{"formula": "Ni2TaPO7", "sg": "#8", "xc": "r2SCAN+rVV10", "remark": "not the ground state", "largest atomic spin magnetic moment [μB]": 1.703}
{"formula": "AuZn5", "sg": "#189", "case": "(0001)-plane biaxial strain: -1.5%, cell clamped out of plane", "xc": "MACE-MPA-0 (machine-learned potential)", "remark": "without LO-TO splitting", "highest optical phonon frequency at Γ [cm^-1]": 172}
{"formula": "ordered Mg0.5Cd0.25Hg0.25S0.25Se0.75", "sg": "#38", "xc": "DD-PBE0", "computed band gap [eV]": 2.05}
{"formula": "Mg4TeSe3", "sg": "Pm-3m", "case": "-2% biaxial strain in the (111) plane", "xc": "r²SCAN", "softest optical mode frequency at q = 0 (negative if unstable) [cm^-1]": 63.17}